Computed values

rev-vdW-DF2 run on subsurface interstitial H under the stepped Mo(321) surface, the most weakly bound atom of an adsorbed layer of 10.8 H atoms/nm² (6 per cell), with the others left on the surface, most stable site 2.15 to 4.3 Å deep finished: magnitude of the largest host-atom displacement from all H in the simulation cell = 0.16 Å, total host strain energy E_strain from all H atoms in the cell = 0.42 eV
rev-vdW-DF2 run on O_ad on CoSi2(111) (Si termination), 2.0 × 10¹⁴ O atoms/cm², lowest-energy position finished: largest shift in a host atom's position = 0.21 Å, elastic energy of the host crystal = 0.23 eV
rev-vdW-DF2 run on the transition state for diffusion of H into the Si-terminated NiSi2(111) surface, the most weakly bound atom of an adsorbed layer of 9.8 H atoms/nm² (5 per cell), with the others left on the surface, between its most stable site up to 2.58 Å deep and that 2.58 to 5.16 Å deep finished: magnitude of the largest host-atom displacement from all H in the simulation cell = 0.32 Å, total host strain energy E_strain from all H atoms in the cell = 0.95 eV
rev-vdW-DF2 run on atomic N on the Al/Sc-terminated Al3Sc(111) surface, 1.1 N atoms/nm², most stable site finished: largest shift in a host atom's position = 0.27 Å, elastic energy of the host crystal = 0.33 eV